compound  case  theory  remark  stable charge state for EF from EV to EC in Si0.25Ge0.75 [e]
an O vacancy with added NH near the interface of SiO2 on relaxed Si0.25Ge0.75(001)  0.0 Å into the amorphous SiO2 from interface 1  DFT-HSE06  one site in one model; shallow levels aren't counted  0.00